First-principles data

bare (110)-oriented NiAl surface, ordered monolayer of the alkyne C14H26 (R-C≡CH → RCC* + ½ H2, R = dodecyl) / rev-vdW-DF2 (remark: this kind of calculation missed its lab check) / packing density with the lower energy per molecule (3.46 vs. 4.33) 4.33 molecules/nm²
bare (100)-oriented TiC surface, ordered monolayer of the phosphonic acid C4H11O3P (R-PO(OH)2 → RPO3H* + ½ H2, R = butyl) / r²SCAN+rVV10 on rev-vdW-DF2 geometries (remark: this kind of calculation missed its lab check) / most favourable monolayer density in terms of energy per molecule (of 3.06, 3.57 and 4.29) 3.57 molecules/nm²
bare (100)-oriented TiN surface, ordered monolayer of the amine C4H11N (R-NH2 → RNH2*, R = butyl) / optB88-vdW on rev-vdW-DF2 geometries (remark: this kind of calculation missed its lab check) / most favourable monolayer density in terms of energy per molecule (of 3.2, 3.74 and 4.48) 3.20 molecules/nm²
bare Rh(111) surface, ordered monolayer of the amine C12H27N (R-NH2 → RNH2*, R = dodecyl) / r²SCAN+rVV10 on rev-vdW-DF2 geometries (remark: this kind of calculation missed its lab check) / most favourable monolayer density in terms of energy per molecule (of 4.02, 4.6 and 5.36) 4.02 molecules/nm²
bare Mo(110) surface, ordered monolayer of the alcohol C8H18O (R-OH → RO* + ½ H2, R = octyl) / rev-vdW-DF2 (remark: this kind of calculation missed its lab check) / most favourable monolayer density in terms of energy per molecule (of 3.58, 4.09 and 4.77) 3.58 molecules/nm²
bare Ag(111) surface, ordered monolayer of the carboxylic acid C8H8O2 (R-COOH → RCOO* + ½ H2, R = benzyl) / optB88-vdW on rev-vdW-DF2 geometries (remark: this kind of calculation missed its lab check) / most favourable monolayer density in terms of energy per molecule (of 3.47, 3.97 and 4.63) 3.47 molecules/nm²
bare Cu(110), ordered monolayer of the phosphonic acid C12H27O3P (R-PO(OH)2 → RPO3H* + ½ H2, R = dodecyl) / optB88-vdW on rev-vdW-DF2 geometries (remark: this kind of calculation missed its lab check) / most favourable monolayer density in terms of energy per molecule (of 3.19, 3.72 and 4.46) 4.46 molecules/nm²
bare Al(111) surface, ordered monolayer of the phosphonic acid C11H25O4P (R-PO(OH)2 → RPO3H* + ½ H2, R = 11-hydroxyundecyl) / BEEF-vdW on rev-vdW-DF2 geometries (remark: this kind of calculation missed its lab check) / most favourable monolayer density in terms of energy per molecule (of 3.63, 4.15 and 4.84) 4.15 molecules/nm²
clean monoclinic HfO2(001), ordered monolayer of the phosphonic acid C11H26NO3P (R-PO(OH)2 → RPO3H* + H*, R = 11-aminoundecyl, H* on a surface anion) / rev-vdW-DF2 (remark: this kind of calculation missed its lab check; at one density or more, protons moved, so the layer isn't quite the equation's product; at one density or more, includes a rearrangement of the surface) / packing density with the lower energy per molecule (2.53 vs. 3.79) 2.53 molecules/nm²
bare monoclinic ZrO2(-111), ordered monolayer of the carboxylic acid C7HF5O2 (R-COOH → RCOO* + H*, R = pentafluorophenyl, H* on a surface anion) / r²SCAN+rVV10 on rev-vdW-DF2 geometries (remark: this kind of calculation missed its lab check) / packing density with the lower energy per molecule (2.25 vs. 3.38) 2.25 molecules/nm²
bare tetragonal SrTiO3(001), SrO-ended, ordered monolayer of the carboxylic acid C19H38O2 (R-COOH → RCOO* + H*, R = octadecyl, H* on a surface anion) / optB88-vdW on rev-vdW-DF2 geometries (remark: this kind of calculation missed its lab check) / packing density with the lower energy per molecule (3.3 vs. 4.95) 3.30 molecules/nm²
bare Ta(110) surface, ordered monolayer of the sulfonic acid C6H6O3S (R-SO3H → RSO3* + ½ H2, R = phenyl) / optB88-vdW on rev-vdW-DF2 geometries (remark: this kind of calculation missed its lab check; at one density or more, a packing with broken molecules is lower, so the layer may not last; at one density or more, a ring has leant over, and binds through its carbons) / most favourable monolayer density in terms of energy per molecule (of 3.72, 4.35 and 5.21) 3.72 molecules/nm²